With PET-MAD-S 1.6 (machine-learned potential), we obtain for MoTiSi₂ (space group Pmm2) a B_0 of 162 GPa.
With PET-OMAD-S (machine-learned potential), we obtain for BeAg2SnS4 (space group I-42m) a B_0 of 67 GPa.
Calculations on Ru₆WNbSi₄ (space group I4/mmm) with DFT (r2SCAN) yield a B_0 of 284 GPa.
Calculations on Sr₄N₂HI (space group R3̄m) with hybrid DFT (HSE06) yield a B_0 of 44 GPa.
Calculations on PtIrW₂ (space group P4/mmm) with PET-OMAD-S (machine-learned potential) yield a B_0 of 326 GPa.
Calculations on Bi₂Eu₃ (space group P3̄m1) with SevenNet-0 (machine-learned potential) yield a B_0 of 29 GPa.
Calculations on Ni₄Pt₂FeMn (space group C222) with DFT-PBEsol yield a B_0 of 210 GPa.
With DFT-PBEsol, we obtain for lithium metasilicate (space group Cc) a B_0 of 74 GPa.
With hybrid DFT (HSE06), we obtain for AlCoPtTi (space group F4̄3m) (remark: not the ground state) a B_0 of 185 GPa.
With DFT (r2SCAN), we obtain for fcc rhodium a B_0 of 283 GPa. In experiments on Rh (Fm-3m), the bulk modulus is 280 GPa (fcc, 298 K, annealed).
With DFT-PBEsol, we obtain for HgCdMg₂S₃Se (space group Pm) a B_0 of 56 GPa.
Calculations on Al₂NiSc (space group Cmcm) with DFT-PBEsol yield a B_0 of 113 GPa.